compound	symmetry	case	functional	electronic DOS in a window of about ±0.4 eV centered on the Fermi energy [states/eV per atom]
tetragonal Mo5Si3 (pentamolybdenum trisilicide)	I4/mcm	with the lattice vectors of Mo5Ge3	DFT (LDA)	0.659